WC predicts that a free-standing 2D crystal of ordered NbPtS$_{2}$Te$_{1.5}$Se$_{0.5}$ (remark: doubtful) has a work function φ of 4.52 eV.